amorphous La18.9Si14Ta4.9O49.8N12.5
functional: a learned potential
density: 5.487 g/cm³
number density: 67.82 atoms/nm³
mean coordination of the cations: 5.833

amorphous Zr50B40W10
functional: DFT (r2SCAN)
remark: a learned potential made the glass
density: 7.315 g/cm³
mean bond length: 2.778 Å
formation energy: -0.298 eV/atom

amorphous gallium-germanium-tellurium-selenium (8 at.% Ga, 20 at.% Ge, 56 at.% Te and 16 at.% Se)
functional: r²SCAN+rVV10
remark: a learned potential made the glass
density: 5.189 g/cm³
Young's modulus: 20.1 GPa
mean coordination: 2.67
mean bond length: 2.615 Å
formation energy: -0.0705 eV/atom

amorphous Si51K28P16Li5 oxide
functional: r²SCAN+rVV10
remark: a learned potential made the glass
density: 2.277 g/cm³
Young's modulus: 40.9 GPa
mean coordination of the cations: 4.74
mean bond length: 2.120 Å
formation energy: -2.73 eV/atom

amorphous Ge3Sb4S3
functional: r²SCAN+rVV10
remark: a learned potential made the glass
density: 4.861 g/cm³
Young's modulus: 35.1 GPa
mean coordination: 3.05
mean bond length: 2.581 Å
formation energy: -0.0306 eV/atom

amorphous Al22.8Si17.2O43.3N16.8
functional: r²SCAN+rVV10
remark: a learned potential made the glass
density: 2.930 g/cm³
Young's modulus: 157 GPa
mean coordination of the cations: 4.19
mean bond length: 1.763 Å
formation energy: -2.50 eV/atom

amorphous As6Se58Te36
functional: r²SCAN+rVV10
remark: a learned potential made the glass
density: 4.906 g/cm³
Young's modulus: 15.7 GPa
mean coordination: 2.16
mean bond length: 2.552 Å
formation energy: 0.0844 eV/atom

amorphous germanium-antimony-tellurium (35 at.% Ge, 15 at.% Sb and 50 at.% Te)
functional: r²SCAN+rVV10
remark: a learned potential made the glass
density: 5.632 g/cm³
Young's modulus: 25.6 GPa
mean coordination: 2.90
mean bond length: 2.757 Å
formation energy: 0.0553 eV/atom

amorphous Ge19Se45Te36
functional: r²SCAN+rVV10
remark: a learned potential made the glass
density: 4.822 g/cm³
Young's modulus: 16.0 GPa
mean coordination: 2.43
mean bond length: 2.513 Å
formation energy: -0.0576 eV/atom

amorphous Ge42Sb26Se32
functional: r²SCAN+rVV10
remark: a learned potential made the glass
density: 5.244 g/cm³
Young's modulus: 37.9 GPa
mean coordination: 3.18
mean bond length: 2.584 Å
formation energy: -0.0119 eV/atom

amorphous germanium-antimony-selenium (8 at.% Ge, 35 at.% Sb and 57 at.% Se)
functional: r²SCAN+rVV10
remark: a learned potential made the glass
density: 5.105 g/cm³
Young's modulus: 20.4 GPa
mean coordination: 2.58
mean bond length: 2.602 Å
formation energy: -0.169 eV/atom

amorphous germanium-tellurium-selenium (20 at.% Ge, 25 at.% Te and 55 at.% Se)
functional: r²SCAN+rVV10
remark: a learned potential made the glass
density: 4.641 g/cm³
Young's modulus: 16.4 GPa
mean coordination: 2.44
mean bond length: 2.473 Å
formation energy: -0.0830 eV/atom

Zn–Al–Si–Sn–O glass (21.3 at.% Zn, 8.4 at.% Al, 7.9 at.% Si, 4.2 at.% Sn and 58.2 at.% O)
functional: r²SCAN+rVV10
remark: a learned potential made the glass
density: 4.381 g/cm³
Young's modulus: 91.9 GPa
mean coordination of the cations: 4.37
mean bond length: 1.895 Å
formation energy: -2.25 eV/atom

amorphous Zn80Sn20 oxide
functional: r²SCAN+rVV10
remark: a learned potential made the glass
density: 5.867 g/cm³
Young's modulus: 99.0 GPa
mean coordination of the cations: 4.51
mean bond length: 2.004 Å
formation energy: -1.61 eV/atom

amorphous Pb21.7Bi17.4Te4.3O56.5
functional: r²SCAN+rVV10
remark: a learned potential made the glass
density: 8.149 g/cm³
Young's modulus: 32.4 GPa
mean coordination of the cations: 4.34
mean bond length: 2.267 Å
formation energy: -1.23 eV/atom

amorphous Si22.5K11.6Ge2.3P2.3O61.2
functional: r²SCAN+rVV10
remark: a learned potential made the glass
density: 2.399 g/cm³
Young's modulus: 38.1 GPa
mean coordination of the cations: 4.79
mean bond length: 2.140 Å
formation energy: -2.71 eV/atom